r2SCAN on r2SCAN+rVV10 geometries gives a surface Ti atom (bonded to 8 Si, and to C of the adsorbate; level with the adsorbate-free surface's top heavy atom) beside intact adsorbed pyridine on bare C54-TiSi2(001) (coverage 0.64 per nm²) (remark: the thin slab distorts; the surface is metastable, as it has a lower form) a ground-state partial charge on Ti from Bader analysis of 1.26 e and a Bader charge of Ti with the core hole (hole charge included) of 0.87 e.
r2SCAN meta-GGA gives a vacancy of Ti next to interstitial H in rutile TiO2 (P42/mnm) (charge -3) an average partial charge from Bader analysis of 2 titanium atoms 3.1 Å away from the defect center of 2.31 e, a Q_Ti (Bader, single atom at r = 3.2 Å from the defect centre) of 2.31 e, a Q_O (Bader, single atom at r = 3.3 Å from the defect centre) of -1.18 e, a Q_O (Bader, single atom at r = 3.4 Å from the defect centre) of -1.18 e, a Q_Ti (Bader, single atom at r = 3.4 Å from the defect centre) of 2.30 e and a Q_Ti (Bader, single atom at r = 3.6 Å from the defect centre) of 2.30 e.